DFT results

According to HSE06 on r2SCAN geometries, Co migration by the vacancy mechanism in Nb2N (space group P-31m) (on Nb's site, paired with a vacancy of Nb) (remark: a hybrid on so coarse a k-mesh is unreliable in a metal) has a local magnetic moment on Co in the most stable configuration of 2.11 Bohr magnetons.
At the r2SCAN+rVV10 level, the etch step (*Si)2(*SiCl)GeCl + Cl2(g) → (*Si)2GeCl2 + *SiCl2 (Cl2 breaking the Ge-Si dimer bond) on Si0.5Ge0.5(100)-(2×1) slab with every dimer atom bonded to a single Cl (1.22 nm² cell, Ge site starting with one 2.16 Å bond to Cl and 2.40, 2.41 and 2.46 Å bonds to Si) (remark: one random arrangement of the alloy) shows a Ge-Cl separation at the saddle point (bond formed in the reaction) of 3.86 Å, a Si-Cl separation at the saddle point (bond formed in the reaction) of 2.29 Å, a Cl-Cl interatomic distance at the saddle point, a bond the reaction breaks of 2.41 Å, a germanium-silicon distance in the transition-state geometry, for the bond that breaks of 2.60 Å and a lower bound on the imaginary frequency of the first-order saddle point of 135 cm^-1.
At the r2SCAN + transition-state theory level, interstitial H in a-InGaZnO4 at a reduced density of 4.75 g/cm³ (realization no. 2 of the 168-atom cell) (remark: a learned potential made the glass; the activation energy is too high, to judge by measurements) shows a trap-limited defect diffusivity at 100 °C as log10(D in cm²/s), E_F at the CBM, trapping in charge state -1 of -21.9, a trap-limited defect diffusivity at 200 °C as log10(D in cm²/s), E_F at the CBM, trapping in charge state -1 of -17.6, a trap-limited defect diffusivity at 300 °C as log10(D in cm²/s), E_F at the CBM, trapping in charge state -1 of -14.7 and a trap-limited defect diffusivity at 400 °C as log10(D in cm²/s), E_F at the CBM, trapping in charge state -1 of -12.7.
According to transition-state theory on ωB97M(2)//PBE0-D3(BJ), the gas-phase reaction ReO3(OiPr) → ReO3H + Me2CO (remark: not checked against measurements) has a base-10 logarithm of the high-pressure limiting rate constant (in s⁻¹) at 200 °C of -10.2, a base-10 logarithm of the high-pressure limiting rate constant (in s⁻¹) at 300 °C of -6.1 and a base-10 logarithm of the high-pressure limiting rate constant (in s⁻¹) at 400 °C of -3.3.
At the HSE06 on r2SCAN+rVV10 geometries level, a freestanding (011)-oriented monoclinic Hf0.5Zr0.5O2 (P21/c) thin film with a thickness of 8 cation layers (clean surfaces, Hf and Zr occupying alternate lattice planes) (remark: not checked against measurements; the k-mesh can miss a band edge) shows an ionization energy averaged over both surfaces of 6.96 eV, an electron affinity averaged over both surfaces of 1.69 eV and a calculated band gap E_g (counting any surface states) of 5.27 eV.
At the CCSD(T)//ωB97X-D3(BJ) level, the O-loss channel forming MoClBr⁻ in DEA to gaseous MoOClBr (remark: not checked against measurements; a large triples correction) shows a thermochemical reaction threshold ΔE(0 K) of 4.22 eV.
At the rev-vdW-DF2//r2SCAN+rVV10 level, the reaction P (adatom) + Ge (top layer) → P (top layer) + Ge (adatom) (incorporation of an adatom) on clean Si(001)-(2×1) with its surface layer replaced by Ge (2.36 nm² slab cell) (remark: not checked against measurements) shows an incorporation energy E_inc, negative for favourable incorporation of -0.57 eV.
According to r2SCAN meta-GGA, a Zn atom (neighbours O at 1.96, 2.04, 2.13, 2.19 and 2.29 Å; nearest metal Zn at 2.77 Å; 4.29 Å from the defect) at interstitial H (charge 0; as H on metal; nearest metals Zn at 1.7 Å, Ga at 2.8 Å, Ga at 2.8 Å, Zn at 3.0 Å and Zn at 3.1 Å) in amorphous phase of In-Ga-Zn-O with 1:3:2 cation stoichiometry (remark: a learned potential made the glass; the structure isn't a minimum in HSE06; this form is never the stable one in HSE06) has a s-orbital spin population in the atom's PAW sphere of 0.000 electrons, a n_p↑ − n_p↓ within the atomic PAW sphere of 0.002 electrons and a d spin density integrated over the atom's PAW sphere of 0.006 electrons.
According to transition-state theory on r2SCAN+rVV10, the reaction [C5H13O2Si]* + Ru(tmm)(CO)3 → [C5H13O2Si]Ru(tmm)(CO)2* + CO (Ru(tmm)(CO)3 = tricarbonyl(trimethylenemethane)ruthenium) at a full inhibitor layer of trimethoxy(propyl)silane (bound by Si(nPr)(OMe)3 → SiC5H13O2* + CH2O* + ½ H2; 2.0 per nm²) on clean W(110) (surface cell area 1.48 nm², p = 10 Pa) (remark: not checked against measurements; an unconfirmed saddle; with estimated vibrations) has a lg(A/s⁻¹) for the forward reaction of the adsorbed reactant, T = 250 °C of 10.3 and a lg(k/s⁻¹) for the reaction starting from the adsorbed state, 250 °C of -6.3.
At the RPBE-D3//r2SCAN+rVV10 level, TeEt2 adsorbed on α-cristobalite SiO2(101) with 4.9 single silanols per nm² (not dissociated, surface concentration 0.61E14 cm-2) (remark: the same calculation in r2SCAN+rVV10 missed its lab check) shows an adsorption energy (negative if bound) of -0.69 eV.
According to HSE06 hybrid DFT, the F dopant at the O site of amorphous Ga-Zn-O with cation ratio Ga:Zn = 5:1 (O site originally coordinated by two Ga (1.90, 1.92 Å) and two Zn (2.01, 2.12 Å), Fermi level at the CBM, relative to ½F2 and ½O2) (remark: a learned potential made the glass; not checked against measurements; one site in one model) has an E_f (q = +1) of 0.14 eV and an E_f (q = -1) of 0.40 eV.
At the PBEsol on r2SCAN+rVV10 geometries level, a shorted capacitor of wurtzite Al0.75Sc0.25N (0001) between Si-ended NiSi2(111) electrodes (8 cation planes thick, ordered alloy with zigzag chains of the rarer cation, fluorite-type NiSi2 strained to fit the film, abrupt single-domain model) (remark: the same calculation in HSE06 missed its lab check) shows a conduction-band offset from the electrode Fermi level (P away from the interface) of 1.82 eV, an electron Schottky barrier height with polarization pointing toward the interface of 1.72 eV, a p-type Schottky barrier with polarisation pointing away from the interface of 1.69 eV and a Schottky barrier for holes Φ_Bp (P toward the contact) of 1.79 eV.
At the HSE06 hybrid DFT level, a vacant O site with NH introduced, near the interface of amorphous HfO2 on amorphous In2O3 (at a depth of 6.5 Å in amorphous In2O3 from interface 1) (remark: one site in one model; a metastable level; the glass itself may hold the carrier; the passivant doesn't stay bonded at the defect; this method missed its lab check) shows a thermodynamic transition level ε(+2/+1) relative to the valence band maximum of amorphous In2O3 of 1.57 eV and a thermodynamic transition level ε(+1/0) relative to the valence band maximum of amorphous In2O3 of 1.33 eV.
According to harmonic transition-state theory on rev-vdW-DF2, the reaction CH2CHCHNC* → CH2CHCH* + CN* on Ni-terminated δ-Ni2Si(100) (axes b < a < c) (remark: this method missed its lab check on barriers) has a log10 of the forward rate coefficient in s⁻¹ at 200 °C of 2.1, a log10 of the forward rate coefficient in s⁻¹ at 300 °C of 4.0, a log10 of the forward rate coefficient in s⁻¹ at 400 °C of 5.3 and a common logarithm of the rate constant of the back reaction in s⁻¹ per site, at 300 °C and unit coverages of 3.1.
At the rev-vdW-DF2 level, B2(a) → 2 B(a) over Rh(111) (remark: this method missed its lab check) shows a reaction barrier measured from the adsorbed reactant of 0.59 eV.
At the r2SCAN meta-GGA level, polar o-ZrO2 with 6.25% of the cations replaced by La and 1.56% of the O sites left vacant as compensation (unstressed, one Zr30La2O63 SQS, +P to −P along the lowest unconstrained path located, 32 f.u. switched) (remark: not checked against measurements) shows an energy barrier for polarization reversal of 29.1 meV per formula unit.
According to rev-vdW-DF2, Mo in place of one Ti atom 4.2 Å below the TiN(100) surface has a height of Mo relative to the top atomic plane of the clean surface of -4.21 Å, a Mo off-centering distance of 0.03 Å, a Mo–N nearest-neighbour distance of 2.15 Å, a QTAIM charge of Mo of 1.40 e and a Δr_max (host atoms) of 0.09 Å.
At the HISS level, an O vacancy in amorphous Ga-Zn oxide (Ga:Zn = 2:1) (168-atom sample no. 2, Fermi level at the conduction band minimum, against ½O2) (remark: a learned potential made the glass; not checked against measurements) shows a minimum formation energy among the sites for charge +2 of 4.45 eV and a minimum formation energy among the sites for charge 0 of 3.34 eV.
According to a collision-limit estimate on PBE0-D3(BJ), the gas-phase reaction In(OEt) → In + OEt (remark: not checked against measurements; spin-orbit coupling is treated only roughly) has an upper limit of log10 k∞ (k∞ in s⁻¹) at 200 °C of -18.3, an upper limit of log10 k∞ (k∞ in s⁻¹) at 300 °C of -12.2 and an upper limit of log10 k∞ (k∞ in s⁻¹) at 400 °C of -7.9.
According to r2SCAN+rVV10//rev-vdW-DF2, CO adsorbed on Al-terminated γ-TiAl(110) (simulation cell of 1.37 nm² in the surface plane) (remark: not checked against measurements; the slab's lower magnetic state isn't used) has an average chemisorption or physisorption energy per adsorbate at 0.7 per nm², negative if bound of -1.69 eV, an average chemisorption or physisorption energy per adsorbate at 2.9 per nm², negative if bound of -1.76 eV, an average chemisorption or physisorption energy per adsorbate at 4.4 per nm², negative if bound of -1.54 eV, an average chemisorption or physisorption energy per adsorbate at 5.8 per nm², negative if bound of -1.47 eV, an average chemisorption or physisorption energy per adsorbate at 7.3 per nm², negative if bound of -1.36 eV and an average chemisorption or physisorption energy per adsorbate at 8.8 per nm², negative if bound of -1.29 eV.
At the harmonic transition-state theory on RPBE//rev-vdW-DF2 level, the reaction CH3C(CH)OH* → CH3C(CH)O* + H* on Si-terminated MnP-type RhSi(011) (axes b < a < c) shows a log10 of the forward rate coefficient in s⁻¹ at 200 °C of 4.5, a log10 of the forward rate coefficient in s⁻¹ at 300 °C of 5.8, a log10 of the forward rate coefficient in s⁻¹ at 400 °C of 6.8 and a common logarithm of the rate constant of the back reaction in s⁻¹ per site, at 300 °C and unit coverages of 0.9.
According to r2SCAN meta-GGA, an O atom (bonded to 1 In and 3 Zn; 3.19 Å from the defect) at an O vacancy (charge +2; the missing O was bonded to 1 In, 1 Ga and 2 Zn; nearest metals Zn at 1.9 Å, Ga at 2.0 Å, In at 2.0 Å, Zn at 2.7 Å and Zn at 3.7 Å) in amorphous phase of In-Ga-Zn-O with 2:1:1 cation stoichiometry (remark: not checked against measurements; a learned potential made the glass; includes a lasting rearrangement of the glass; without the cell's charged background, about 0.2 eV higher per unit of positive charge; with the core hole its sign may differ) has an initial-state oxygen 1s core-electron binding energy minus its mean value in the film without defects of -0.08 eV and an O 1s binding energy shift without final-state effects, relative to the same atom in the absence of the defect of 0.01 eV.
According to HSE06 hybrid DFT, a defect pair of a N-for-O substitution and a H interstitial defect (N_{O}–H_{i}) in c-In2O3 (lowest-energy structure taken separately for each charge) (remark: the pair may not be bound; the supercell may bias an open shell's anisotropy; not checked against measurements) has a ΔE_form at ε_vol = -1.5% (hydrostatic), q = +3, E_F at VBM of 218 meV, a ΔE_form at ε_vol = +1.5% (hydrostatic), q = +3, E_F at VBM of -223 meV, an E_f(ε) − E_f(0) for charge state q = +3 with E_F at the VBM, biaxial strain ε = -2% in the (001) plane, most favorable orientation of 223 meV, an E_f(ε) − E_f(0) for charge state q = +3 with E_F at the VBM, biaxial strain ε = +2% in the (001) plane, most favorable orientation of -370 meV, a change in defect formation energy at -1% strain under uniaxial stress along [110] for charge state +3, most favorable orientation, Fermi level at the VBM of 17 meV and a change in defect formation energy at +1% strain under uniaxial stress along [110] for charge state +3, most favorable orientation, Fermi level at the VBM of -88 meV.
According to r2SCAN+rVV10, an Al atom (in C2H6Al; bonded to 2 C, and to 3 Mo of the surface) of reacted AlMe2Cl (split into C2H6Al (on Mo) and Cl (on Mo)) on clean Mo(110) (at a coverage of 0.89/nm²) (remark: other products may be lower) has a d_min(Al–C) of 1.96 Å, a largest bonded Al–C distance of 2.06 Å, a shortest Al–Mo bond length to the surface of 2.65 Å, a d_max(Al–Mo_surf) of 2.92 Å and a vertical offset Δz from the highest non-H atom of the pre-adsorption surface of 2.2 Å.